1. the reaction Ru(PF2)2(PF3)* → Ru(PF2)(PF3)* + PF2* on Ru(0001): RPBE//rev-vdW-DF2 (remark: a ligand is bound by another atom than usual) activation barrier from the adsorbed reactant 0.59 eV
2. surface decomposition of Mo(OH)* to Mo* + OH* over Mo(111): RPBE//rev-vdW-DF2 activation barrier from the adsorbed reactant 0.62 eV